Simulation summary

## ZrAuIn in F-43m, (110) surface, 15.9 Å film
PBEsol results
workfunction: 4.1 eV

## Ga₂Al₃BN₆ in R3, neutral missing Al atom, 48 atoms per supercell, pure elements as reference
MACE-MPA-0+D3(BJ) (machine-learned potential) results
ΔE_f: 7.0 eV

## Ca₃WO₆ in R3̄, W-site Ta (site 1 of 2), substituted fraction x = 1/4
vdW-DF-cx results
remark: doubtful: it includes the strain energy of another functional's geometry
energy of substitution: 0.1 eV

## In2Al3P3As2 in Imm2, (100) surface, 8.1 Å film
HSE06 results
CBM depth below vacuum: 3.9 eV